DFT results

vacancy-compensated Gd-doped Pca2₁ Hf0.25Zr0.75O2, Gd on 6.25% of cation sites and vacancies on 1.56% of O sites, 0 GPa, Zr23Hf7Gd2O63 quasirandom supercell, single configuration, single domain, 1-axis on the long axis, 3-axis on the polarization vector as defined from cubic fluorite | DFT (PBEsol) (remark: not checked against measurements) | d33: -2.6 pm/V | d31: -1.5 pm/V | d32: -3.1 pm/V | d15: -2.6 pm/V | d24: 9.1 pm/V | d33,f with in-plane substrate clamping, along c: -4.11 pm/V
polar orthorhombic (Pca21) HfO2 with Si on 6.25% of the cation sites and Ti on 6.25% of the cation sites, 0 GPa, Hf28Si2Ti2O64 quasirandom supercell, single configuration, single domain, 1-axis on the long axis, 3-axis on the polarization vector as defined from cubic fluorite | DFT-LDA (remark: not checked against measurements; the polar phase is strongly distorted; uncertain, as one strain is very soft) | d33: -7.5 pm/V | d31: -12.4 pm/V | d32: 2.7 pm/V | d15: -16.6 pm/V | d24: 23.4 pm/V
non-centrosymmetric orthorhombic Pca21 ZrO2 with Se on 3.12% of the anion positions, stress-free Zr32O62Se2 cell, monodomain, 1 = long axis, 3 = polarization direction with fluorite as the nonpolar reference | DFT (r2SCAN) (remark: not checked against measurements) | d33: -2.4 pm/V | d31: -1.8 pm/V | d32: -6.0 pm/V | d15: -3.7 pm/V | d24: 11.7 pm/V | d33,f with in-plane substrate clamping, along c: -5.05 pm/V
orthorhombic Pca2_1 Hf0.5Zr0.5O2 with Al and Gd on 3.12% and 3.12% of the cation sites and compensating V_O on 1.56% of the O sites, 0 GPa, Hf15Zr15AlGdO63 quasirandom supercell, single configuration, single domain, 1-axis on the long axis, 3-axis on the polarization vector as defined from cubic fluorite | hybrid DFT (HSE06) (remark: not checked against measurements) | d33: -1.8 pm/V | d31: -5.3 pm/V | d32: -1.6 pm/V | d15: -4.2 pm/V | d24: 8.1 pm/V | d33,f with in-plane substrate clamping, along c: -3.57 pm/V
wurtzite ZnO co-doped with Na (25% of cation sites) and Al (25% of cation sites), zero stress, single Zn24Na12Al12O48 SQS, monodomain state | DFT (PBEsol) (remark: the same calculation in r2SCAN+rVV10 missed its lab check) | d33: 15.5 pm/V | d31: -6.9 pm/V | d15: -10.5 pm/V | d33,f with in-plane substrate clamping, along c: 8.42 pm/V
wurtzite GaN with Sr on 8.33% of the cation sites and Sn on 8.33% of the cation sites, stress-free, one quasi-random Ga40Sr4Sn4N48 cell, single domain | r2SCAN+rVV10 (remark: this method missed its lab check) | d33: 3.7 pm/V | d31: -1.9 pm/V | d15: -4.6 pm/V | d33,f with in-plane substrate clamping, along c: 2.50 pm/V
wurtzite GaN with Li on 8.33% of the cation sites and Zr on 16.7% of the cation sites, stress-free, one quasi-random Ga36Zr8Li4N48 cell, single domain | hybrid DFT (HSE06) (remark: the same calculation in r2SCAN+rVV10 missed its lab check) | d33: 9.6 pm/V | d31: -3.4 pm/V | d15: -3.5 pm/V | d33,f with in-plane substrate clamping, along c: 6.80 pm/V
HfO2:(Al,H) in the polar Pca2₁ phase, 6.25% cation-site Al and 3.12% anion-site H, 0 GPa, Hf30Al2O62H2 quasirandom supercell, single configuration, single domain, 1-axis on the long axis, 3-axis on the polarization vector as defined from cubic fluorite | DFT (r2SCAN) (remark: not checked against measurements) | d33: -2.4 pm/V | d31: -4.2 pm/V | d32: -1.5 pm/V | d15: -4.7 pm/V | d24: 6.4 pm/V | d33,f with in-plane substrate clamping, along c: -4.04 pm/V